Calculated properties

cotunnite hafnium dioxide (space group Pnma), -1.5% equibiaxial strain in (001)
functional: r2SCAN meta-GGA
maximum first-shell bond length around hafnium: 2.524 Å
strain component in the direction normal to (001): 1.250 %

Sc6Lu2SbAs7 (space group Imm2), uniaxially strained by +2% along [010]
functional: PET-MAD-S 1.6 (machine-learned potential)
atomic volume: 21.9 Å^3/atom

Co5Y2P2 (space group P4/mmm), -1.5% equibiaxial strain in (001)
functional: optB86b-vdW
DOS within ~0.2 eV of EF: 0.620 states/eV per atom
spin polarization near the Fermi level: -17.36 %
largest local magnetic moment (spin contribution): 0.323 μB

SrCaPBr (space group R3m)
functional: rev-vdW-DF2
atomic volume: 28.9 Å^3/atom

Al3Ru2 (space group I4/mmm), uniaxially strained by +1.5% along [100]
functional: HSE06 hybrid DFT
calculated energy gap: 0.00 eV

Al5RuCuCo2Pt (space group Cm), uniaxially strained by +3% along [010]
functional: DFT-LDA
DOS within ~0.2 eV of EF: 0.625 states/eV per atom

Sn4S2OSe3Te2 (space group Pm), +1.6% equibiaxial strain in (001)
functional: r2SCAN+rVV10
lattice parameter along the a axis: 6.573 Å
lattice parameter b: 3.839 Å
cell length c: 12.34 Å
crystal density: 5.584 g/cm³
average distance from each atom to its closest neighbor: 2.583 Å
min. S–1NN distance: 2.605 Å

C18H16N2S4 (space group P-1)
functional: rVV10
remark: doubtful
hole effective mass (harmonic mean over directions): 4.750 m_e

Ti5CuNi2 (space group P4/mmm)
functional: r2SCAN+rVV10
DOS within ~0.4 eV of EF: 1.453 states/eV per atom
ΔE relative to the I4/mmm configuration: -0.671 meV atom⁻¹

BiInAg (space group R3m), at the lattice parameters of AgInSb
functional: DFT-LDA
DOS within ~0.2 eV of EF: 0.368 states/eV per atom
average Fermi velocity: 10.57 10⁵ m/s

AlGa4N2As3 (space group R3m), at a pressure of 10 GPa
functional: r2SCAN+rVV10
DOS within ~0.2 eV of EF: 0.058 states/eV per atom

BiCdCsBr6 (space group P312)
functional: GGA-PBEsol
bulk modulus K: 12 GPa

Ga3U (space group P4/mmm)
functional: GGA-PBEsol
remark: not the ground state
net magnetic moment μ: 0.00 μ_B/atom

Co6Hf4Mg3Ca (space group Pm)
functional: GGA-PBEsol
atomic volume: 16.1 Å^3/atom

SnRh2Np2 (space group P4/mbm), uniaxially strained by +2% along [001]
functional: GGA-PBEsol
mean transverse normal strain: -0.814 %

Ga2SeS (space group P2/m), uniaxially strained by +1% along [010]
functional: PBE0
calculated direct gap Eg,dir: 3.052 eV